- zircon-type hafnium silicate, Fe dopant on a Hf site, charge -1, spin 5/2, about D2d symmetry, nucleus: Hf with 8 O at 2.06 to 2.28 Å, 3.56 Å from the atom with the most spin, mean of 4 alike: HSE06 hybrid DFT (remark: hardly checked against measurements for such a metal; the isotropic part lacks core polarization) smallest-magnitude principal value of the ¹⁷⁷Hf hyperfine tensor -0.57 MHz, intermediate-magnitude principal value of the ¹⁷⁷Hf hyperfine tensor -0.77 MHz, principal component of A(¹⁷⁷Hf) with the largest absolute value -0.89 MHz
- first-order saddle point of the gas-phase OAT reaction Ru(CH2CHCHCH2)(CO)2 + N2O -> RuO(CH2CHCHCH2)(CO)2 + N2, on the singlet potential energy surface: ωB97X-D3(BJ) modulus of the imaginary frequency ω‡ 843 cm-1, overall charge on the first reactant's atoms by Hirshfeld (stockholder) partitioning 0.07 e
- short-circuit capacitor model of (001) Hf0.5Zr0.5O2 in the monoclinic P21/c structure, contacted on both sides by TiN(111) with N termination, 8 cation planes thick, ordered alloy, clamped to the polar phase's lattice, twofold axis a along the polar phase's long axis, rock-salt TiN strained to fit the film, abrupt single-domain model, at the narrower of its two interfaces: r2SCAN+rVV10 (remark: not checked against measurements; an electrode reconstructed; the film reconstructed here) Hf(film)–Ti(electrode) contacts per unit interface area 8.8 per nm², minimum d(Hf–Ti) across the interface (film Hf, electrode Ti) 2.98 angstrom, mean contact distance between the film's hafnium and the electrode's titanium atoms 3.49 angstrom, Zr(film)–Ti(electrode) contacts per unit interface area 2.5 per nm², minimum d(Zr–Ti) across the interface (film Zr, electrode Ti) 3.16 angstrom, mean contact distance between the film's zirconium and the electrode's titanium atoms 3.42 angstrom
- isolated Ni adatom on Ru(0001) under 3% biaxial compressive strain: r2SCAN+rVV10 (remark: not checked against measurements) lowest-barrier direction's hop activation energy 0.213 eV